Computed values

When hafnium trialuminide (space group #221) (at 12 GPa) is calculated with LDA, the lowest optical phonon frequency at Γ (imaginary shown as negative) is 230.9 cm⁻¹.

We ran optB88-vdW on Nb₂Sn (space group #65) and found that its lowest optical phonon frequency at Γ (imaginary shown as negative) is 63.84 cm⁻¹.